Calculated properties

gallium antimonide by DFT-LDA => Vickers hardness (empirical estimate) 5.202 GPa, longitudinal speed of sound in a polycrystal 4.212 km/s, transverse speed of sound in a polycrystal 2.454 km/s, elastic Debye temperature 267.6 K; vs measured: Knoop hardness 448 kgf/mm² (zincblende, 300 K), longitudinal speed of sound 4.3 km/s, transverse speed of sound 2.52 km/s, Debye temperature 265 K
aluminum by LAK => density of states within about 0.2 eV of the Fermi level 0.344 states/eV per atom, mean Fermi velocity 15.46 10⁵ m/s
monoclinic SnGe4SiN8 in Pm, No. 6 by GGA-PBEsol (remark: doubtful) => formation energy -0.3 eV/atom
cubic RhKRbF6 in F-43m, No. 216, -1.5% axial strain in the [001] direction by GGA-PBE => calculated band gap 0.0 eV